DFT results

Sr4Zn2N2AsP in Pm was studied in PBEsol, where its m$_e$* equals 0.65 mₑ.